First-principles data

Compound & Method & Remark & Result & measured \\
\hline
In0.125Ga0.875N/In0.25Ga0.75N on In0.3125Al0.6875N(0001) & HSE06+SOC & - & electron barrier from the first layer into the second -0.273 eV; theoretical first layer's gap 2.667 eV; theoretical second layer's gap 2.285 eV & - \\
junction between In$_{0.75}$Al$_{0.1875}$Ga$_{0.0625}$Sb and InSb on InSb(001) & HSE06+SOC & - & electron barrier from the first layer into the second -0.137 eV; hole barrier from the first layer into the second -0.028 eV; theoretical first layer's gap 0.242 eV; theoretical second layer's gap 0.077 eV & - \\
junction between In$_{0.0625}$Al$_{0.9375}$As$_{0.5}$P$_{0.5}$ and In$_x$Al$_{1-x}$As (x = 0.125) on GaAs(001) & HSE06+SOC & - & electron barrier from the first layer into the second 0.196 eV; hole barrier from the first layer into the second -0.288 eV; theoretical first layer's gap 1.961 eV; theoretical second layer's gap 1.869 eV & - \\
junction between Al$_{0.8125}$Ga$_{0.1875}$As$_{0.3125}$P$_{0.6875}$ and Hg$_{0.25}$Zn$_{0.25}$Cd$_{0.5}$S on Ge(110) & HSE06+SOC & this method failed a lab check: barrier for electrons & electron barrier from the first layer into the second -0.802 eV & - \\
junction between β-Al$_{1.25}$In$_{0.5}$Ga$_{0.25}$O$_3$ and β-Al$_{0.25}$In$_{0.25}$Ga$_{1.5}$O$_3$ on β-Al$_{1.25}$In$_{0.5}$Ga$_{0.25}$O$_3$(010) & a dielectric-dependent hybrid+SOC & - & electron barrier from the first layer into the second -0.413 eV; theoretical first layer's gap 5.591 eV; theoretical second layer's gap 4.979 eV & - \\
junction between Ba$_{0.5}$Pb$_{0.5}$Hf$_{0.25}$Ti$_{0.75}$O$_3$ and KTaO$_3$ on CaZrO$_3$(001) & a dielectric-dependent hybrid+SOC & this method failed a lab check: barrier for electrons & electron barrier from the first layer into the second 0.239 eV & - \\
junction between MgSe and ZnSe$_{1-x}$Te$_x$ (x = 0.25) on InP(001) & HSE06+SOC & - & electron barrier from the first layer into the second -0.408 eV; hole barrier from the first layer into the second -1.292 eV; theoretical first layer's gap 3.524 eV; theoretical second layer's gap 1.824 eV & - \\
junction between Al$_{0.4375}$Ga$_{0.5625}$As$_{0.625}$P$_{0.375}$ and Al$_{0.5}$Ga$_{0.5}$As$_{0.5}$P$_{0.5}$ on GaAs(001) & HSE06+SOC & - & electron barrier from the first layer into the second -0.088 eV; hole barrier from the first layer into the second 0.089 eV; theoretical first layer's gap 1.873 eV; theoretical second layer's gap 1.873 eV & - \\
junction between Zn$_{0.8125}$Cd$_{0.1875}$S$_{0.875}$Te$_{0.125}$ and Cd$_{0.125}$Mg$_{0.875}$S$_{0.9375}$Se$_{0.0625}$ on GaAs(001) & HSE06+SOC & - & electron barrier from the first layer into the second 0.400 eV; hole barrier from the first layer into the second 1.304 eV; theoretical first layer's gap 2.250 eV; theoretical second layer's gap 3.954 eV & - \\
junction between ZnS$_{0.5625}$Se$_{0.1875}$Te$_{0.25}$ and ZnS$_{0.1875}$Se$_{0.75}$Te$_{0.0625}$ on ZnSe(001) & HSE06+SOC & - & electron barrier from the first layer into the second -0.105 eV; hole barrier from the first layer into the second 0.169 eV; theoretical first layer's gap 2.203 eV; theoretical second layer's gap 2.267 eV & - \\
junction between CdSe$_{1-x}$Te$_x$ (x = 0.25) and Hg$_{0.3125}$Mg$_{0.6875}$Se$_{0.1875}$Te$_{0.8125}$ on MgS$_{0.125}$Te$_{0.875}$(001) & HSE06+SOC & - & electron barrier from the first layer into the second 0.505 eV; hole barrier from the first layer into the second -0.033 eV; theoretical first layer's gap 1.111 eV; theoretical second layer's gap 1.583 eV & - \\
junction between Al$_x$Ga$_{1-x}$N (x = 0.1875) and Al$_x$Ga$_{1-x}$N (x = 0.0625) on ZnO(0001) & HSE06+SOC & - & electron barrier from the first layer into the second -0.131 eV; theoretical first layer's gap 3.342 eV; theoretical second layer's gap 3.141 eV & - \\
junction between AlP$_{1-x}$Sb$_x$ (x = 0.375) and GaAs on GaAs(001) & HSE06+SOC & - & electron barrier from the first layer into the second 0.045 eV; hole barrier from the first layer into the second -0.038 eV; theoretical first layer's gap 1.298 eV; theoretical second layer's gap 1.304 eV & - \\
junction between MgS$_{1-x}$Te$_x$ (x = 0.125) and ZnSe$_{1-x}$Te$_x$ (x = 0.1875) on GaAs(001) & HSE06+SOC & - & electron barrier from the first layer into the second -0.402 eV; hole barrier from the first layer into the second -0.992 eV; theoretical first layer's gap 3.401 eV; theoretical second layer's gap 2.006 eV & - \\
junction between β-(Al$_x$Ga$_{1-x}$)$_2$O$_3$ (x = 0.375) and β-(Al$_x$Ga$_{1-x}$)$_2$O$_3$ (x = 0.125) on β-Al$_{0.75}$Ga$_{1.25}$O$_3$(001) & a dielectric-dependent hybrid+SOC & - & electron barrier from the first layer into the second -0.471 eV; theoretical first layer's gap 5.937 eV; theoretical second layer's gap 5.407 eV & - \\
junction between KTa$_x$Nb$_{1-x}$O$_3$ (x = 0.75) and K$_x$Na$_{1-x}$TaO$_3$ (x = 0.5) on K$_{0.5}$Na$_{0.5}$TaO$_3$(001) & a dielectric-dependent hybrid+SOC & this method failed a lab check: barrier for electrons & electron barrier from the first layer into the second 0.382 eV & - \\
In0.0625Al0.9375As/In0.0625Al0.9375As0.5P0.5 on GaAs(001) & HSE06+SOC & - & electron barrier from the first layer into the second -0.187 eV; hole barrier from the first layer into the second 0.225 eV; theoretical first layer's gap 1.923 eV; theoretical second layer's gap 1.961 eV & - \\
junction between InAs and GaSb on GaAs$_{0.1875}$Sb$_{0.8125}$(001) & HSE06+SOC & - & electron barrier from the first layer into the second 0.971 eV; hole barrier from the first layer into the second -0.620 eV; theoretical first layer's gap 0.310 eV; theoretical second layer's gap 0.662 eV & the interface of GaSb with InAs: conduction band offset = 0.88 eV (in size), valence band offset = 0.51 eV (GaSb's edge is the higher, 300 K, from measured broken-gap overlap plus InAs gap) \\
junction between ZnS$_{0.25}$Se$_{0.0625}$Te$_{0.6875}$ and Hg$_x$Cd$_{1-x}$S (x = 0.6875) on InP(110) & HSE06+SOC & - & electron barrier from the first layer into the second -1.503 eV; hole barrier from the first layer into the second 0.493 eV; theoretical first layer's gap 1.823 eV; theoretical second layer's gap 0.813 eV & - \\
MgTe/Hg0.3125Cd0.6875Se0.125Te0.875 on MgTe(001) & HSE06+SOC & - & electron barrier from the first layer into the second -1.578 eV; hole barrier from the first layer into the second -0.805 eV; theoretical first layer's gap 3.003 eV; theoretical second layer's gap 0.619 eV & - \\
AgNbO3/Sr0.5Ca0.5HfO3 on CaZrO3(001) & a dielectric-dependent hybrid+SOC & this method failed a lab check: barrier for electrons & electron barrier from the first layer into the second 2.977 eV & - \\
junction between GaAs and In$_{0.5625}$Al$_{0.4375}$As$_{0.25}$P$_{0.75}$ on GaAs(001) & HSE06+SOC & - & electron barrier from the first layer into the second 0.240 eV; hole barrier from the first layer into the second 0.505 eV; theoretical first layer's gap 1.304 eV; theoretical second layer's gap 2.049 eV & - \\
junction between In$_x$Al$_{1-x}$P (x = 0.1875) and In$_x$Ga$_{1-x}$P (x = 0.6875) on GaAs(110) & HSE06+SOC & - & electron barrier from the first layer into the second 0.018 eV; hole barrier from the first layer into the second -0.469 eV; theoretical first layer's gap 2.145 eV; theoretical second layer's gap 1.693 eV & - \\
junction between SrSnO$_3$ and Sr$_x$Pb$_{1-x}$ZrO$_3$ (x = 0.5) on SrSnO$_3$(001) & a dielectric-dependent hybrid+SOC & this method failed a lab check: barrier for electrons & electron barrier from the first layer into the second 1.376 eV & - \\
junction between Si$_{1-x}$Ge$_x$ (x = 0.75) and Si$_{1-x}$Ge$_x$ (x = 0.25) on Si$_{0.25}$Ge$_{0.75}$(001) & HSE06+SOC & - & electron barrier from the first layer into the second -0.496 eV; hole barrier from the first layer into the second 0.276 eV; theoretical first layer's gap 0.925 eV; theoretical second layer's gap 0.704 eV & - \\
In0.4375Ga0.5625As/In0.5625Ga0.4375As0.75P0.25 on GaAs(110) & HSE06+SOC & - & electron barrier from the first layer into the second 0.057 eV; hole barrier from the first layer into the second 0.088 eV; theoretical first layer's gap 0.804 eV; theoretical second layer's gap 0.948 eV & - \\
CaSnO3/SrSnO3 on CaSnO3(001) & a dielectric-dependent hybrid+SOC & this method failed a lab check: barrier for electrons & electron barrier from the first layer into the second -0.453 eV & - \\
SrHfO3/AgNbO3 on KNbO3(001) & a dielectric-dependent hybrid+SOC & this method failed a lab check: barrier for electrons & electron barrier from the first layer into the second -2.900 eV & - \\
Al0.125Ga0.875As0.625P0.375/Al0.75Ga0.25As on GaAs(001) & HSE06+SOC & - & electron barrier from the first layer into the second -0.027 eV; hole barrier from the first layer into the second 0.253 eV; theoretical first layer's gap 1.734 eV; theoretical second layer's gap 1.961 eV & - \\
junction between In$_{0.5}$Al$_{0.125}$Ga$_{0.375}$Sb and In$_x$Ga$_{1-x}$Sb (x = 0.625) on In$_{0.4375}$Ga$_{0.5625}$Sb(001) & HSE06+SOC & - & electron barrier from the first layer into the second -0.155 eV; hole barrier from the first layer into the second -0.092 eV; theoretical first layer's gap 0.409 eV; theoretical second layer's gap 0.161 eV & - \\
InAs0.9375Sb0.0625/AlSb on InAs(110) & HSE06+SOC & - & electron barrier from the first layer into the second 1.314 eV; hole barrier from the first layer into the second -0.172 eV; theoretical first layer's gap 0.221 eV; theoretical second layer's gap 1.362 eV & - \\
junction between CdS and CdS$_{1-x}$Se$_x$ (x = 0.375) on Zn$_{0.125}$Mg$_{0.875}$Se(001) & HSE06+SOC & - & electron barrier from the first layer into the second -0.057 eV; hole barrier from the first layer into the second -0.283 eV; theoretical first layer's gap 2.080 eV; theoretical second layer's gap 1.740 eV & - \\